{"formula": "AlF* on Al-terminated Ni2Al3(10-11)", "xc": "RPBE//rev-vdW-DF2", "remark": "the same calculation in rev-vdW-DF2 missed its lab check on binding energies", "ΔG of adsorption at 200 °C and a pressure of 10 Pa, harmonic adsorbate model [eV]": -0.81, "ΔG of adsorption at 300 °C and a pressure of 10 Pa, harmonic adsorbate model [eV]": -0.58, "ΔG of adsorption at 400 °C and a pressure of 10 Pa, harmonic adsorbate model [eV]": -0.35}
{"formula": "Al(Me-amd)(C2H5)2 adsorbed on Al/Cu-terminated θ-CuAl2(101)", "case": "Me-amd: N,N'-dimethylacetamidinate", "xc": "optB88-vdW//rev-vdW-DF2", "remark": "the same calculation in rev-vdW-DF2 missed its lab check on binding energies", "ΔG of adsorption at 200 °C and a pressure of 10 Pa, harmonic adsorbate model [eV]": 0.00, "ΔG of adsorption at 300 °C and a pressure of 10 Pa, harmonic adsorbate model [eV]": 0.32, "ΔG of adsorption at 400 °C and a pressure of 10 Pa, harmonic adsorbate model [eV]": 0.64}
{"formula": "Rh(C2H4)2(acac)/Rh(100) adsorption system", "case": "acac: acetylacetonate", "xc": "rev-vdW-DF2", "remark": "this method missed its lab check on binding energies", "ΔG of adsorption at 200 °C and a pressure of 10 Pa, harmonic adsorbate model [eV]": -1.56, "ΔG of adsorption at 300 °C and a pressure of 10 Pa, harmonic adsorbate model [eV]": -1.23, "ΔG of adsorption at 400 °C and a pressure of 10 Pa, harmonic adsorbate model [eV]": -0.90}
{"formula": "Al(C2H5)2Cl adsorbed on Al/Cu-terminated η2-CuAl(001) (axes b < c < a)", "xc": "RPBE//rev-vdW-DF2", "remark": "the same calculation in rev-vdW-DF2 missed its lab check on binding energies", "ΔG of adsorption at 200 °C and a pressure of 10 Pa, harmonic adsorbate model [eV]": 0.68, "ΔG of adsorption at 300 °C and a pressure of 10 Pa, harmonic adsorbate model [eV]": 0.95, "ΔG of adsorption at 400 °C and a pressure of 10 Pa, harmonic adsorbate model [eV]": 1.23}
{"formula": "Al(N(CH3)2)2I on Al-terminated D0_23 ZrAl3(110)", "xc": "rev-vdW-DF2", "remark": "this method missed its lab check on binding energies; some starts fell apart, so it may be short-lived", "ΔG of adsorption at 200 °C and a pressure of 10 Pa, harmonic adsorbate model [eV]": -1.48, "ΔG of adsorption at 300 °C and a pressure of 10 Pa, harmonic adsorbate model [eV]": -1.15, "ΔG of adsorption at 400 °C and a pressure of 10 Pa, harmonic adsorbate model [eV]": -0.83}
{"formula": "CH3CHCH2 adsorbed on Si/Ti-terminated Ti5Si3(0001)", "xc": "r2SCAN+rVV10//rev-vdW-DF2", "remark": "the same calculation in rev-vdW-DF2 missed its lab check on binding energies; run without spin, with rev-vdW-DF2's change with spin added; the program warned about an electronic state", "ΔG of adsorption at 200 °C and a pressure of 10 Pa, harmonic adsorbate model [eV]": -0.73, "ΔG of adsorption at 300 °C and a pressure of 10 Pa, harmonic adsorbate model [eV]": -0.45, "ΔG of adsorption at 400 °C and a pressure of 10 Pa, harmonic adsorbate model [eV]": -0.19}
{"formula": "AlH2(acac)/Co(0001) adsorption system", "case": "acac: acetylacetonate", "xc": "optB88-vdW//rev-vdW-DF2", "remark": "the same calculation in rev-vdW-DF2 missed its lab check on binding energies; some starts fell apart, so it may be short-lived", "ΔG of adsorption at 200 °C and a pressure of 10 Pa, harmonic adsorbate model [eV]": -0.37, "ΔG of adsorption at 300 °C and a pressure of 10 Pa, harmonic adsorbate model [eV]": -0.06, "ΔG of adsorption at 400 °C and a pressure of 10 Pa, harmonic adsorbate model [eV]": 0.25}
{"formula": "SiI3OC(CH3)(CHC(CH3)(O)) adsorbed on Ni/Si-terminated NiSi(010) (axes b < a < c)", "xc": "optB88-vdW//rev-vdW-DF2", "remark": "the same calculation in rev-vdW-DF2 missed its lab check on binding energies; a lower, chelated state may have been missed", "ΔG of adsorption at 200 °C and a pressure of 10 Pa, harmonic adsorbate model [eV]": -1.24, "ΔG of adsorption at 300 °C and a pressure of 10 Pa, harmonic adsorbate model [eV]": -0.89, "ΔG of adsorption at 400 °C and a pressure of 10 Pa, harmonic adsorbate model [eV]": -0.55}
{"formula": "Si-terminated HfSi(210) (lattice constants b < c < a) with adsorbed NO", "xc": "RPBE//rev-vdW-DF2", "remark": "the same calculation in rev-vdW-DF2 missed its lab check on binding energies", "ΔG of adsorption at 200 °C and a pressure of 10 Pa, harmonic adsorbate model [eV]": -1.25, "ΔG of adsorption at 300 °C and a pressure of 10 Pa, harmonic adsorbate model [eV]": -0.99, "ΔG of adsorption at 400 °C and a pressure of 10 Pa, harmonic adsorbate model [eV]": -0.73}
{"formula": "PF3 adsorbate on a Mo/Si-terminated (110) slab of tetragonal MoSi2", "xc": "optB88-vdW//rev-vdW-DF2", "remark": "the same calculation in rev-vdW-DF2 missed its lab check on binding energies", "ΔG of adsorption at 200 °C and a pressure of 10 Pa, harmonic adsorbate model [eV]": -0.47, "ΔG of adsorption at 300 °C and a pressure of 10 Pa, harmonic adsorbate model [eV]": -0.22, "ΔG of adsorption at 400 °C and a pressure of 10 Pa, harmonic adsorbate model [eV]": 0.02}
{"formula": "atomic Cl adsorbed on Al/Ru-terminated RuAl(110)", "xc": "rev-vdW-DF2", "remark": "this method missed its lab check on binding energies", "ΔG of adsorption at 200 °C and a pressure of 10 Pa, harmonic adsorbate model [eV]": -2.70, "ΔG of adsorption at 300 °C and a pressure of 10 Pa, harmonic adsorbate model [eV]": -2.49, "ΔG of adsorption at 400 °C and a pressure of 10 Pa, harmonic adsorbate model [eV]": -2.29}
{"formula": "Al(CH3CH(CH2)CH3)2(Me-amd) on Al/Ir-terminated IrAl(110)", "case": "Me-amd: N,N'-dimethylacetamidinate", "xc": "optB88-vdW//rev-vdW-DF2", "remark": "the same calculation in rev-vdW-DF2 missed its lab check on binding energies", "ΔG of adsorption at 400 °C and a pressure of 10 Pa, harmonic adsorbate model [eV]": 0.02}